Relaxed structures from a DFT study of Co substituting for Sc at the Σ11 (113)[1-10] symmetric tilt grain boundary in L12 Al3Sc

They can include metastable forms and reference structures, such as a clean host or a free molecule. Learned potentials proposed many of the starting structures, and made any amorphous part.

A periodic cell (Al132CoSc43, net moment 0.2 μB), relaxed in r2SCAN with the first 24 atoms held:
176
Lattice="11.5587 0 0 -2.8897 9.5839 0 0 0 27.6791" pbc="T T T"
Al 4.335 4.705 0
Al 10.114 4.705 0
Sc 1.445 4.833 0
Sc 7.224 4.833 0
Al 0.033 9.565 0
Al 2.856 9.565 0
Al 5.812 9.565 0
Al 8.636 9.565 0
Al -0.01 2.573 1.354
Al 2.9 2.573 1.354
Al 5.769 2.573 1.354
Al 8.679 2.573 1.354
Al 1.445 7.404 1.386
Al 7.224 7.404 1.386
Sc -1.445 7.397 1.471
Sc 4.335 7.397 1.471
Sc -1.445 7.397 26.208
Sc 4.335 7.397 26.208
Al -0.01 2.573 26.325
Al 2.9 2.573 26.325
Al 5.769 2.573 26.325
Al 8.679 2.573 26.325
Al 1.445 7.404 26.293
Al 7.224 7.404 26.293
Sc 4.335 0.413 2.613
Sc 10.113 0.412 2.614
Al 1.445 0.465 2.559
Al 7.224 0.464 2.556
Al 0.009 5.191 2.55
Al 2.883 5.191 2.554
Al 5.788 5.19 2.555
Al 8.662 5.19 2.551
Sc 1.445 3.049 3.828
Sc 7.226 3.045 3.836
Al 10.116 3.049 3.806
Al 4.334 3.05 3.81
Al 0.003 7.847 3.849
Al 8.667 7.847 3.849
Al 2.888 7.847 3.852
Al 5.782 7.846 3.851
Sc -1.444 5.661 5.033
Al 1.446 5.668 5.042
Sc 4.336 5.667 5.046
Al 7.225 5.669 5.042
Al 0.004 0.876 5.065
Al 2.886 0.875 5.065
Al 5.781 0.872 5.068
Al 8.668 0.872 5.068
Al -0.001 3.492 6.298
Al 2.89 3.491 6.294
Al 5.778 3.493 6.298
Al 8.673 3.493 6.302
Al -1.444 8.279 6.303
Sc 1.447 8.281 6.301
Al 4.335 8.281 6.327
Sc 7.223 8.284 6.298
Sc 1.446 1.309 7.539
Al 4.345 1.308 7.527
Sc 7.224 1.315 7.52
Al 10.104 1.313 7.532
Al -0.003 6.1 7.517
Al 2.894 6.099 7.526
Al 5.78 6.095 7.527
Al 8.67 6.098 7.517
Al 1.446 3.924 8.774
Sc 4.337 3.911 8.767
Al 7.224 3.903 8.785
Sc 10.113 3.936 8.79
Al 0.01 8.722 8.763
Al 2.927 8.728 8.835
Al 5.746 8.726 8.831
Al 8.662 8.718 8.763
Al 5.815 1.683 10.02
Al 8.633 1.678 10.018
Al -0.001 1.75 9.983
Al 2.895 1.752 9.991
Sc 1.419 6.544 9.964
Sc 7.249 6.526 9.966
Al -1.445 6.55 10.018
Al 4.335 6.575 9.954
Sc -1.444 9.181 11.2
Al 1.475 9.177 11.231
Al 7.196 9.16 11.221
Al 0.005 4.402 11.268
Al 2.879 4.423 11.251
Al 5.79 4.415 11.26
Al 8.663 4.391 11.277
Al 2.855 7.083 12.295
Al 5.806 7.083 12.292
Al 1.451 2.176 12.435
Al 7.227 2.154 12.383
Sc 10.131 2.212 12.372
Sc 4.326 2.266 12.373
Al 0.007 7.034 12.475
Al 8.664 7.031 12.471
Al 0.049 0.014 13.822
Al 2.855 0.026 13.82
Al 5.787 0.049 13.771
Al 8.651 0.041 13.763
Sc 1.423 4.727 13.823
Sc 7.242 4.756 13.824
Al -1.447 4.876 13.831
Al 4.332 5.088 13.813
Co 4.33 7.743 13.868
Al 1.44 2.173 15.22
Al 7.217 2.186 15.186
Al -0.033 7.006 15.174
Al 8.699 7.009 15.173
Sc 4.332 2.207 15.303
Sc 10.106 2.172 15.304
Al 2.747 6.968 15.278
Al 5.914 6.972 15.28
Al -0.001 4.384 16.39
Al 2.864 4.389 16.399
Al 5.797 4.388 16.392
Al 8.668 4.385 16.386
Al 7.241 9.14 16.431
Al 1.424 9.15 16.423
Sc 4.332 9.155 16.406
Sc -1.447 9.175 16.469
Al 0.001 1.744 17.689
Al 2.884 1.743 17.687
Al 5.783 1.736 17.686
Al 8.659 1.734 17.689
Al -1.447 6.538 17.662
Sc 1.423 6.542 17.696
Al 4.332 6.538 17.691
Sc 7.241 6.535 17.693
Al 1.441 3.922 18.894
Sc 4.335 3.916 18.89
Al 7.223 3.916 18.893
Sc 10.11 3.925 18.882
Al 0 8.718 18.915
Al 2.887 8.716 18.911
Al 5.778 8.715 18.912
Al 8.663 8.717 18.915
Sc 1.445 1.31 20.145
Sc 7.221 1.312 20.148
Al 4.336 1.314 20.157
Al 10.109 1.316 20.155
Al -0.008 6.092 20.154
Al 2.892 6.095 20.15
Al 5.775 6.094 20.15
Al 8.67 6.092 20.155
Al -0.006 3.492 21.377
Al 2.893 3.491 21.378
Al 5.776 3.492 21.381
Al 8.67 3.492 21.381
Al -1.447 8.276 21.375
Sc 1.442 8.279 21.378
Al 4.332 8.275 21.367
Sc 7.222 8.28 21.379
Al 0.001 0.876 22.614
Al 2.887 0.876 22.614
Al 5.781 0.875 22.613
Al 8.665 0.876 22.614
Sc -1.447 5.66 22.645
Al 1.443 5.666 22.634
Sc 4.333 5.662 22.641
Al 7.223 5.667 22.637
Sc 1.444 3.048 23.845
Sc 7.223 3.049 23.847
Al 0.001 7.846 23.83
Al 2.886 7.845 23.828
Al 5.781 7.846 23.828
Al 8.666 7.845 23.83
Al 4.333 3.049 23.871
Al 10.113 3.048 23.872
Sc 4.335 0.412 25.066
Sc 10.113 0.411 25.065
Al 1.445 0.466 25.123
Al 7.224 0.467 25.124
Al 0.008 5.189 25.127
Al 2.88 5.189 25.127
Al 5.786 5.188 25.128
Al 8.66 5.191 25.128

A periodic cell (Al132CoSc43), relaxed in r2SCAN with the first 24 atoms held:
176
Lattice="11.5587 0 0 -2.8897 9.5839 0 0 0 27.6791" pbc="T T T"
Al 4.335 4.705 0
Al 10.114 4.705 0
Sc 1.445 4.833 0
Sc 7.224 4.833 0
Al 0.033 9.565 0
Al 2.856 9.565 0
Al 5.812 9.565 0
Al 8.636 9.565 0
Al -0.01 2.573 1.354
Al 2.9 2.573 1.354
Al 5.769 2.573 1.354
Al 8.679 2.573 1.354
Al 1.445 7.404 1.386
Al 7.224 7.404 1.386
Sc -1.445 7.397 1.471
Sc 4.335 7.397 1.471
Sc -1.445 7.397 26.208
Sc 4.335 7.397 26.208
Al -0.01 2.573 26.325
Al 2.9 2.573 26.325
Al 5.769 2.573 26.325
Al 8.679 2.573 26.325
Al 1.445 7.404 26.293
Al 7.224 7.404 26.293
Sc 4.333 0.406 2.61
Sc 10.114 0.403 2.617
Al 1.446 0.46 2.556
Al 7.223 0.462 2.561
Al 0.009 5.184 2.553
Al 2.883 5.185 2.555
Al 5.789 5.185 2.554
Al 8.661 5.185 2.553
Sc 1.446 3.035 3.832
Al 4.336 3.037 3.812
Sc 7.225 3.044 3.849
Al 10.113 3.037 3.808
Al 0.005 7.833 3.854
Al 2.886 7.833 3.855
Al 5.781 7.83 3.852
Al 8.669 7.829 3.852
Sc -1.445 5.644 5.034
Al 1.447 5.65 5.05
Sc 4.338 5.643 5.038
Al 0.006 0.857 5.067
Al 2.89 0.857 5.067
Al 5.778 0.858 5.067
Al 8.664 0.859 5.068
Al 7.226 5.656 5.064
Al -0.001 3.472 6.296
Al 2.893 3.474 6.298
Al 5.78 3.48 6.316
Al 8.671 3.477 6.313
Al -1.452 8.246 6.318
Al 4.343 8.245 6.318
Sc 1.445 8.255 6.324
Sc 7.224 8.26 6.291
Sc 1.446 1.288 7.528
Al 4.337 1.289 7.522
Sc 7.224 1.279 7.521
Al 10.113 1.271 7.524
Al -0.01 6.062 7.528
Al 2.899 6.066 7.529
Al 5.815 6.08 7.59
Al 8.639 6.075 7.585
Al 1.444 3.897 8.785
Sc 4.323 3.89 8.787
Sc 10.129 3.874 8.778
Al 7.229 3.955 8.803
Al 5.808 8.626 8.789
Al 8.639 8.62 8.791
Al -0.01 8.686 8.779
Al 2.899 8.688 8.78
Al 0.003 1.687 9.98
Al 2.884 1.712 9.985
Al 5.788 1.723 9.97
Al 8.667 1.698 9.969
Al -1.5 6.493 9.985
Sc 1.439 6.508 9.989
Al 4.383 6.516 9.984
Al 7.221 9.002 11.126
Al 5.826 4.396 11.212
Al 8.638 4.356 11.228
Sc -1.446 9.149 11.246
Sc 4.33 9.179 11.24
Al -0.005 4.354 11.273
Al 2.894 4.386 11.266
Al 1.443 9.099 11.267
Al 5.7 6.838 12.314
Al 8.734 6.817 12.307
Sc 10.119 2.075 12.362
Al 1.457 2.178 12.442
Sc 4.339 2.176 12.354
Al 7.222 2.196 12.446
Al -0.003 6.979 12.463
Al 2.883 6.995 12.463
Co 7.227 8.185 13.367
Al 2.891 0.027 13.85
Sc 1.446 4.767 13.815
Sc 7.216 4.796 13.816
Al -1.448 4.86 13.824
Al 4.33 4.882 13.828
Al 5.777 0.03 13.851
Al 0.201 0.165 13.928
Al 8.464 0.165 13.924
Al 5.765 7.097 15.087
Al 8.681 7.094 15.084
Al -0.025 7.034 15.176
Al 2.91 7.038 15.176
Al 1.454 2.229 15.262
Sc 4.331 2.23 15.306
Al 7.205 2.245 15.266
Sc 10.104 2.259 15.318
Al 7.222 9.134 16.305
Al 0.01 4.435 16.383
Al 2.882 4.441 16.384
Al 5.781 4.468 16.366
Al 8.653 4.466 16.366
Al 1.442 9.148 16.39
Sc -1.413 9.209 16.493
Sc 4.297 9.216 16.49
Al -1.453 6.579 17.647
Al 4.338 6.583 17.646
Al -0.002 1.779 17.694
Al 2.892 1.782 17.696
Al 5.771 1.785 17.698
Al 8.663 1.781 17.697
Sc 1.442 6.574 17.672
Sc 7.222 6.584 17.678
Al 1.442 3.954 18.89
Sc 4.335 3.967 18.872
Al 7.222 3.959 18.882
Sc 10.109 3.961 18.869
Al 0.009 8.743 18.917
Al 2.875 8.746 18.915
Al 5.781 8.743 18.91
Al 8.663 8.741 18.911
Sc 1.44 1.335 20.143
Sc 7.225 1.336 20.144
Al -0.004 6.116 20.143
Al 2.888 6.117 20.144
Al 5.781 6.118 20.145
Al 8.664 6.117 20.145
Al 4.333 1.346 20.164
Al 10.111 1.346 20.158
Al -0.004 3.515 21.374
Al 2.887 3.516 21.373
Al 5.778 3.517 21.373
Al 8.67 3.516 21.375
Al -1.448 8.293 21.365
Sc 1.443 8.299 21.378
Al 4.334 8.294 21.365
Sc 7.222 8.301 21.373
Al 0.001 0.892 22.612
Al 2.884 0.891 22.611
Al 5.784 0.89 22.611
Al 8.665 0.893 22.612
Sc -1.446 5.676 22.641
Al 1.443 5.68 22.629
Sc 4.332 5.675 22.64
Al 7.223 5.682 22.631
Sc 1.444 3.058 23.845
Sc 7.223 3.058 23.846
Al 0.001 7.855 23.828
Al 2.888 7.855 23.827
Al 5.78 7.857 23.826
Al 8.666 7.855 23.827
Al 4.334 3.059 23.87
Al 10.112 3.06 23.871
Sc 4.335 0.417 25.062
Sc 10.114 0.419 25.064
Al 1.444 0.472 25.124
Al 7.224 0.472 25.123
Al 0.008 5.193 25.126
Al 2.881 5.194 25.127
Al 5.786 5.193 25.127
Al 8.659 5.195 25.127

A periodic cell (Al132CoSc43, net moment 0.3 μB), relaxed in r2SCAN with the first 24 atoms held:
176
Lattice="11.5587 0 0 -2.8897 9.5839 0 0 0 27.6791" pbc="T T T"
Al 4.335 4.705 0
Al 10.114 4.705 0
Sc 1.445 4.833 0
Sc 7.224 4.833 0
Al 0.033 9.565 0
Al 2.856 9.565 0
Al 5.812 9.565 0
Al 8.636 9.565 0
Al -0.01 2.573 1.354
Al 2.9 2.573 1.354
Al 5.769 2.573 1.354
Al 8.679 2.573 1.354
Al 1.445 7.404 1.386
Al 7.224 7.404 1.386
Sc -1.445 7.397 1.471
Sc 4.335 7.397 1.471
Sc -1.445 7.397 26.208
Sc 4.335 7.397 26.208
Al -0.01 2.573 26.325
Al 2.9 2.573 26.325
Al 5.769 2.573 26.325
Al 8.679 2.573 26.325
Al 1.445 7.404 26.293
Al 7.224 7.404 26.293
Sc 4.334 0.406 2.614
Sc 10.113 0.408 2.613
Al 1.445 0.461 2.556
Al 7.224 0.461 2.557
Al 0.008 5.185 2.553
Al 2.883 5.185 2.552
Al 5.788 5.185 2.553
Al 8.661 5.185 2.554
Sc 1.446 3.038 3.832
Al 4.335 3.039 3.809
Sc 7.225 3.038 3.835
Al 10.114 3.041 3.809
Al 0.002 7.835 3.849
Al 2.889 7.836 3.85
Al 5.782 7.836 3.852
Al 8.664 7.835 3.852
Sc -1.444 5.649 5.042
Sc 4.336 5.646 5.041
Al 1.446 5.652 5.042
Al 7.225 5.654 5.05
Al 0.001 0.863 5.066
Al 2.887 0.861 5.068
Al 5.783 0.861 5.067
Al 8.666 0.862 5.066
Al -0.003 3.473 6.299
Al 2.892 3.471 6.299
Al 5.782 3.475 6.302
Al 8.669 3.477 6.302
Al -1.448 8.258 6.31
Sc 1.445 8.259 6.302
Al 4.339 8.257 6.307
Sc 7.224 8.266 6.309
Sc 1.441 1.29 7.535
Al 4.335 1.291 7.529
Sc 7.23 1.29 7.532
Al 10.115 1.293 7.527
Al -0.004 6.069 7.525
Al 2.895 6.072 7.523
Al 5.782 6.076 7.532
Al 8.666 6.073 7.534
Al 1.445 3.897 8.78
Sc 4.339 3.906 8.781
Al 7.226 3.899 8.796
Sc 10.112 3.899 8.792
Al -0.006 8.693 8.761
Al 2.897 8.691 8.759
Al 5.784 8.691 8.781
Al 8.668 8.69 8.783
Sc 1.447 6.502 9.948
Al 0.003 1.71 9.993
Al 2.886 1.717 9.987
Al 5.785 1.721 9.983
Al 8.666 1.717 9.992
Al -1.445 6.511 10.016
Al 4.333 6.504 10.025
Sc 7.221 6.506 10.01
Al 1.444 9.133 11.124
Al 2.861 4.345 11.312
Al 0.043 4.357 11.309
Al 5.772 4.354 11.299
Al 8.673 4.373 11.292
Al 7.227 9.087 11.295
Sc -1.431 9.15 11.257
Sc 4.324 9.151 11.251
Sc 4.344 2.086 12.373
Sc 10.111 2.155 12.364
Al -0.07 6.803 12.423
Al 2.95 6.804 12.428
Al 1.434 2.244 12.473
Al 7.241 2.184 12.462
Al 5.762 6.964 12.496
Al 8.682 6.967 12.497
Co 1.431 8.3 13.341
Al -1.336 4.84 13.836
Al 4.222 4.825 13.829
Sc 7.229 4.761 13.85
Al 0 0.032 13.862
Al 8.681 0.007 13.861
Al 6.026 0.149 13.941
Al 2.631 0.191 13.935
Al 0.035 7.06 15.092
Al 2.842 7.065 15.095
Al 5.735 7.016 15.18
Al 8.714 7.015 15.181
Sc 4.333 2.227 15.324
Al 7.238 2.231 15.276
Sc 10.106 2.21 15.317
Al 1.421 2.316 15.252
Al 0.037 4.484 16.314
Al 2.844 4.477 16.318
Al 1.44 9.123 16.312
Al 5.782 4.42 16.396
Al 8.675 4.43 16.395
Al 7.227 9.136 16.389
Sc -1.483 9.216 16.5
Sc 4.37 9.211 16.508
Al -1.431 6.575 17.648
Al 4.318 6.569 17.647
Al -0.007 1.783 17.695
Al 2.886 1.781 17.692
Al 5.774 1.776 17.703
Al 8.678 1.779 17.707
Sc 1.445 6.59 17.702
Sc 7.222 6.565 17.663
Al 7.223 3.95 18.888
Al 1.444 3.96 18.879
Sc 4.329 3.959 18.882
Sc 10.118 3.962 18.883
Al 0.001 8.742 18.912
Al 2.886 8.739 18.917
Al 5.792 8.737 18.923
Al 8.655 8.741 18.918
Sc 1.447 1.335 20.14
Sc 7.222 1.33 20.148
Al 0.001 6.113 20.148
Al 5.777 6.114 20.145
Al 8.667 6.114 20.144
Al 4.332 1.343 20.161
Al 10.115 1.342 20.168
Al 2.889 6.113 20.151
Al 0.002 3.514 21.376
Al 2.89 3.512 21.378
Al 5.777 3.513 21.376
Al 8.668 3.514 21.375
Al -1.446 8.293 21.365
Sc 1.445 8.296 21.373
Al 4.334 8.289 21.369
Sc 7.223 8.297 21.383
Al 0.005 0.89 22.612
Al 2.887 0.891 22.613
Al 5.782 0.888 22.615
Al 8.665 0.889 22.615
Sc -1.447 5.674 22.64
Al 1.445 5.679 22.634
Sc 4.335 5.673 22.644
Al 7.223 5.679 22.631
Sc 1.445 3.057 23.849
Sc 7.224 3.058 23.844
Al 0.002 7.854 23.827
Al 2.888 7.855 23.828
Al 5.78 7.855 23.829
Al 8.668 7.854 23.829
Al 4.333 3.058 23.871
Al 10.114 3.058 23.87
Sc 4.335 0.417 25.065
Sc 10.115 0.416 25.064
Al 1.445 0.471 25.125
Al 7.224 0.472 25.125
Al 0.008 5.193 25.127
Al 2.88 5.195 25.127
Al 5.787 5.192 25.128
Al 8.661 5.194 25.127

A periodic cell (Al132CoSc43, net moment 1.1 μB), relaxed in r2SCAN with the first 24 atoms held:
176
Lattice="11.5587 0 0 -2.8897 9.5839 0 0 0 27.6791" pbc="T T T"
Al 4.335 4.705 0
Al 10.114 4.705 0
Sc 1.445 4.833 0
Sc 7.224 4.833 0
Al 0.033 9.565 0
Al 2.856 9.565 0
Al 5.812 9.565 0
Al 8.636 9.565 0
Al -0.01 2.573 1.354
Al 2.9 2.573 1.354
Al 5.769 2.573 1.354
Al 8.679 2.573 1.354
Al 1.445 7.404 1.386
Al 7.224 7.404 1.386
Sc -1.445 7.397 1.471
Sc 4.335 7.397 1.471
Sc -1.445 7.397 26.208
Sc 4.335 7.397 26.208
Al -0.01 2.573 26.325
Al 2.9 2.573 26.325
Al 5.769 2.573 26.325
Al 8.679 2.573 26.325
Al 1.445 7.404 26.293
Al 7.224 7.404 26.293
Sc 4.334 0.409 2.621
Sc 10.113 0.41 2.623
Al 1.444 0.463 2.564
Al 7.225 0.463 2.566
Al 0.008 5.188 2.561
Al 2.883 5.189 2.56
Al 5.788 5.188 2.56
Al 8.662 5.188 2.56
Sc 1.444 3.045 3.844
Al 4.335 3.045 3.817
Sc 7.226 3.043 3.844
Al 10.115 3.044 3.82
Al 0.003 7.839 3.86
Al 2.888 7.839 3.861
Al 5.782 7.839 3.859
Al 8.666 7.84 3.86
Al 0.001 0.87 5.082
Al 2.884 0.868 5.079
Al 5.785 0.868 5.079
Al 8.667 0.869 5.083
Sc -1.444 5.654 5.053
Al 1.444 5.66 5.067
Sc 4.335 5.654 5.054
Al 7.226 5.659 5.063
Al -0.003 3.482 6.326
Al 2.89 3.484 6.317
Al 5.779 3.483 6.316
Al 8.675 3.482 6.327
Al -1.444 8.266 6.327
Sc 1.445 8.27 6.324
Al 4.335 8.269 6.324
Sc 7.225 8.27 6.319
Al 4.334 1.305 7.544
Sc 1.449 1.298 7.551
Sc 7.222 1.3 7.553
Al 10.115 1.305 7.56
Al -0.002 6.083 7.559
Al 2.891 6.082 7.554
Al 5.776 6.084 7.552
Al 8.673 6.085 7.558
Al 1.453 3.906 8.814
Sc 4.334 3.923 8.803
Al 7.217 3.905 8.817
Al 0.003 8.703 8.79
Al 2.886 8.703 8.79
Al 5.787 8.699 8.781
Al 8.666 8.698 8.782
Sc 10.114 3.912 8.853
Al 0.033 1.741 10.027
Al 2.897 1.728 10.007
Al 5.769 1.727 10.005
Al 8.641 1.74 10.028
Sc 1.458 6.533 10.027
Sc 7.21 6.517 10.026
Al -1.443 6.52 10.054
Al 4.332 6.5 10.07
Sc -1.463 9.145 11.221
Sc 4.354 9.14 11.218
Al 0.06 4.356 11.31
Al 8.614 4.36 11.316
Al 7.224 9.132 11.286
Al 1.448 9.215 11.333
Al 2.952 4.296 11.37
Al 5.711 4.3 11.375
Co 4.336 2.134 11.916
Sc 10.116 2.187 12.403
Al 1.727 2.152 12.546
Al 6.946 2.156 12.546
Al 0.014 7.019 12.484
Al 2.892 7.021 12.488
Al 5.765 7.004 12.495
Al 8.669 7.002 12.49
Al 0.049 0.045 13.834
Al 8.615 0.051 13.836
Al -1.445 4.869 13.831
Al 4.331 4.978 13.829
Al -0.024 9.537 13.805
Al 2.912 9.548 13.804
Sc 1.424 4.794 13.852
Sc 7.243 4.798 13.859
Sc 4.329 2.248 14.993
Al 1.408 2.208 15.223
Al 7.253 2.206 15.222
Al -0.028 7.009 15.193
Al 2.9 7.037 15.19
Al 8.684 7.029 15.191
Al 5.769 7.057 15.188
Sc 10.111 2.185 15.328
Al 2.894 4.398 16.345
Al 5.766 4.396 16.343
Al 1.441 9.184 16.315
Al 0.005 4.407 16.39
Al 8.664 4.406 16.391
Al 7.223 9.13 16.41
Sc -1.448 9.185 16.445
Sc 4.332 9.197 16.451
Al 2.91 1.772 17.605
Al 5.752 1.776 17.605
Al -1.445 6.557 17.648
Sc 1.447 6.564 17.645
Al 4.33 6.552 17.628
Al 0.008 1.754 17.688
Al 8.658 1.756 17.688
Sc 7.217 6.542 17.658
Al 1.448 3.935 18.861
Sc 4.333 3.948 18.856
Al 7.217 3.93 18.869
Sc 10.112 3.935 18.867
Al 0.003 8.735 18.878
Al 2.88 8.737 18.878
Al 5.779 8.722 18.898
Al 8.666 8.72 18.898
Sc 1.453 1.323 20.119
Al 4.333 1.33 20.11
Sc 7.214 1.322 20.119
Al 10.113 1.322 20.146
Al -0.001 6.109 20.125
Al 2.887 6.109 20.122
Al 5.775 6.106 20.128
Al 8.669 6.106 20.132
Al 0 3.501 21.36
Al 2.891 3.502 21.355
Al 5.776 3.5 21.357
Al 8.667 3.499 21.363
Al -1.445 8.283 21.351
Sc 1.443 8.294 21.351
Al 4.331 8.285 21.352
Sc 7.222 8.285 21.365
Al 0.004 0.881 22.598
Al 2.888 0.883 22.595
Al 5.781 0.882 22.596
Al 8.664 0.882 22.599
Sc -1.445 5.667 22.628
Al 1.444 5.675 22.615
Sc 4.333 5.667 22.623
Al 7.223 5.671 22.621
Sc 1.445 3.053 23.834
Sc 7.223 3.051 23.836
Al 0.002 7.85 23.817
Al 2.887 7.848 23.817
Al 5.78 7.848 23.82
Al 8.667 7.849 23.82
Al 4.334 3.054 23.86
Al 10.113 3.052 23.861
Sc 4.335 0.415 25.056
Sc 10.114 0.414 25.058
Al 1.445 0.468 25.115
Al 7.223 0.468 25.114
Al 0.008 5.192 25.119
Al 2.881 5.194 25.118
Al 5.786 5.191 25.119
Al 8.66 5.192 25.12

A periodic cell (Al132CoSc43, net moment 1.2 μB), relaxed in r2SCAN with the first 24 atoms held:
176
Lattice="11.5587 0 0 -2.8897 9.5839 0 0 0 27.6791" pbc="T T T"
Al 4.335 4.705 0
Al 10.114 4.705 0
Sc 1.445 4.833 0
Sc 7.224 4.833 0
Al 0.033 9.565 0
Al 2.856 9.565 0
Al 5.812 9.565 0
Al 8.636 9.565 0
Al -0.01 2.573 1.354
Al 2.9 2.573 1.354
Al 5.769 2.573 1.354
Al 8.679 2.573 1.354
Al 1.445 7.404 1.386
Al 7.224 7.404 1.386
Sc -1.445 7.397 1.471
Sc 4.335 7.397 1.471
Sc -1.445 7.397 26.208
Sc 4.335 7.397 26.208
Al -0.01 2.573 26.325
Al 2.9 2.573 26.325
Al 5.769 2.573 26.325
Al 8.679 2.573 26.325
Al 1.445 7.404 26.293
Al 7.224 7.404 26.293
Sc 4.334 0.409 2.621
Sc 10.113 0.41 2.623
Al 1.445 0.463 2.564
Al 7.224 0.462 2.566
Al 0.008 5.188 2.56
Al 2.883 5.189 2.56
Al 5.788 5.188 2.56
Al 8.662 5.188 2.56
Sc 1.444 3.044 3.844
Al 4.335 3.044 3.817
Sc 7.226 3.043 3.844
Al 10.114 3.044 3.82
Al 0.003 7.838 3.86
Al 2.888 7.839 3.861
Al 5.782 7.839 3.859
Al 8.666 7.839 3.86
Al 0.001 0.869 5.082
Al 2.884 0.867 5.079
Al 5.785 0.868 5.079
Al 8.667 0.869 5.083
Sc -1.444 5.653 5.053
Al 1.444 5.659 5.067
Sc 4.335 5.653 5.054
Al 7.226 5.659 5.063
Al -0.003 3.481 6.326
Al 2.89 3.483 6.317
Al 5.779 3.482 6.316
Al 8.675 3.481 6.327
Al -1.444 8.265 6.327
Sc 1.445 8.269 6.324
Al 4.335 8.268 6.324
Sc 7.225 8.268 6.319
Al 4.333 1.304 7.544
Sc 1.449 1.297 7.551
Sc 7.221 1.3 7.553
Al 10.115 1.304 7.56
Al -0.002 6.083 7.559
Al 2.891 6.081 7.554
Al 5.776 6.082 7.553
Al 8.673 6.084 7.558
Al 1.453 3.905 8.814
Sc 4.334 3.922 8.803
Al 7.217 3.904 8.817
Al 0.003 8.701 8.789
Al 2.886 8.701 8.789
Al 5.786 8.698 8.781
Al 8.666 8.697 8.782
Sc 10.114 3.911 8.852
Al 0.033 1.74 10.027
Al 2.897 1.727 10.007
Al 5.769 1.726 10.005
Al 8.641 1.739 10.027
Sc 1.458 6.531 10.027
Sc 7.21 6.516 10.025
Al -1.443 6.52 10.054
Al 4.332 6.499 10.07
Sc -1.462 9.145 11.22
Sc 4.354 9.14 11.218
Al 0.06 4.356 11.31
Al 8.614 4.36 11.316
Al 7.223 9.132 11.286
Al 1.448 9.21 11.329
Al 2.953 4.294 11.372
Al 5.709 4.297 11.378
Co 4.336 2.118 11.92
Sc 10.115 2.186 12.402
Al 1.723 2.153 12.545
Al 6.949 2.157 12.545
Al 0.014 7.019 12.484
Al 2.891 7.021 12.489
Al 5.765 7.004 12.495
Al 8.668 7.001 12.489
Al 0.049 0.045 13.834
Al 8.615 0.051 13.836
Al -1.445 4.869 13.831
Al 4.331 4.98 13.83
Al -0.022 9.541 13.802
Al 2.909 9.552 13.801
Sc 1.424 4.795 13.852
Sc 7.243 4.798 13.859
Sc 4.329 2.249 14.995
Al 1.409 2.208 15.224
Al 7.252 2.206 15.222
Al -0.028 7.01 15.192
Al 2.9 7.038 15.19
Al 8.684 7.029 15.19
Al 5.769 7.058 15.188
Sc 10.111 2.186 15.328
Al 2.894 4.399 16.345
Al 5.766 4.396 16.343
Al 1.44 9.185 16.315
Al 0.005 4.407 16.389
Al 8.663 4.407 16.391
Al 7.223 9.13 16.41
Sc -1.448 9.185 16.444
Sc 4.332 9.197 16.451
Al 2.911 1.773 17.605
Al 5.752 1.776 17.605
Al -1.445 6.557 17.647
Sc 1.447 6.565 17.645
Al 4.33 6.553 17.628
Al 0.008 1.754 17.687
Al 8.658 1.756 17.688
Sc 7.217 6.543 17.658
Al 1.448 3.935 18.861
Sc 4.333 3.949 18.856
Al 7.218 3.931 18.869
Sc 10.112 3.935 18.867
Al 0.003 8.735 18.878
Al 2.88 8.737 18.878
Al 5.779 8.722 18.898
Al 8.666 8.72 18.898
Sc 1.453 1.323 20.119
Al 4.333 1.331 20.111
Sc 7.214 1.322 20.119
Al 10.113 1.322 20.146
Al -0.001 6.109 20.125
Al 2.887 6.109 20.122
Al 5.775 6.106 20.128
Al 8.669 6.106 20.132
Al 0 3.501 21.36
Al 2.891 3.502 21.355
Al 5.776 3.5 21.357
Al 8.667 3.5 21.363
Al -1.445 8.284 21.351
Sc 1.443 8.294 21.351
Al 4.331 8.285 21.352
Sc 7.222 8.285 21.366
Al 0.004 0.881 22.598
Al 2.887 0.883 22.595
Al 5.781 0.882 22.596
Al 8.664 0.882 22.599
Sc -1.445 5.667 22.628
Al 1.444 5.676 22.615
Sc 4.333 5.667 22.623
Al 7.223 5.671 22.621
Sc 1.445 3.053 23.834
Sc 7.223 3.051 23.837
Al 2.886 7.848 23.817
Al 5.78 7.849 23.82
Al 8.667 7.849 23.82
Al 0.002 7.85 23.817
Al 4.334 3.054 23.86
Al 10.113 3.052 23.862
Sc 4.335 0.415 25.056
Sc 10.114 0.414 25.058
Al 1.445 0.468 25.115
Al 7.223 0.468 25.114
Al 0.008 5.192 25.119
Al 2.881 5.194 25.118
Al 5.786 5.191 25.119
Al 8.66 5.193 25.12
